First-principles data

| Crystal | Space group | Case | Theory | Remark | Result |
|---|---|---|---|---|---|
| wurtzite GaN | - | S on the N site complexed with Sc on the Ga site, charge +1, atom: S with 3 Ga at 2.25 to 2.26 Å and 1 Sc at 2.48 Å, part of the defect | PBEsol ΔSCF on r²SCAN geometries | such values missed their lab check, which had only other elements | core-level S 2p binding-energy shift (relative to S on N's site at charge +1) -0.24 eV |
| cubic diamond (C) | - | Al at a substitutional site complexed with S at a substitutional site, charge +1, atom: S with 3 C at 1.70 Å and 1 Al at 2.06 Å, part of the defect | HSE06 ΔSCF on r²SCAN geometries | such values missed their lab check, which had only other elements; one k-point can split like atoms by about 0.3 eV | core-level S 2p binding-energy shift (relative to S on C's site at charge +2) -2.92 eV |
| zinc blende ZnS | F-43m, #216 | vacant S site complexed with a vacant S site, charge 0, atom: S with 4 Zn at 2.27 to 2.37 Å, 3.8 Å from the defect | HSE06 ΔSCF on r²SCAN geometries | such values missed their lab check, which had only other elements | core-level S 2p binding-energy shift (relative to the perfect crystal) 0.22 eV |
| zinc blende GaAs | F-43m, #216 | S on the As site complexed with Si on the As site, charge 0, atom: S with 4 Ga at 2.46 to 2.54 Å, part of the defect | HSE06 ΔSCF on r²SCAN geometries | such values missed their lab check, which had only other elements; one k-point can split like atoms by about 0.3 eV | core-level S 2p binding-energy shift (relative to S on As's site at charge +1) -0.28 eV |
| 4H-SiC | - | Mg on the Si site complexed with S on the C site, 4H polytype, charge 0, on the Si site with 4 C at 1.88 to 1.89 Å and the C site with 4 Si at 1.89 Å, atom: S with 3 Si at 2.15 to 2.16 Å and 1 Mg at 2.34 Å, part of the defect | r²SCAN ΔSCF | such values missed their lab check, which had only other elements | core-level S 2p binding-energy shift (relative to S on C's site at charge +2) -1.32 eV; initial-state part of the S 2p shift (relative to S on C's site at charge +2) -1.42 eV; final-state (screening) part of the S 2p shift (relative to S on C's site at charge +2) 0.10 eV |
| wurtzite AlN | - | Ga on the Al site complexed with S on the N site, charge +1, atom: S with 3 Al at 2.20 to 2.26 Å and 1 Ga at 2.23 Å, part of the defect | r²SCAN ΔSCF | such values missed their lab check, which had only other elements | core-level S 2p binding-energy shift (relative to S on N's site at charge +1) -0.02 eV; initial-state part of the S 2p shift (relative to S on N's site at charge +1) 0.08 eV; final-state (screening) part of the S 2p shift (relative to S on N's site at charge +1) -0.10 eV |
| molybdenite (MoS2) | P63/mmc, #194 | vacant Mo site complexed with a H interstitial, 2H polytype, at the measured lattice, charge -3, atom: S with 1 H at 1.36 Å and 2 Mo at 2.43 Å, 1.4 Å from the defect | HSE06 ΔSCF on r²SCAN geometries | such values missed their lab check, which had only other elements; an unsure alignment | core-level S 2p binding-energy shift (relative to the perfect crystal) -0.53 eV |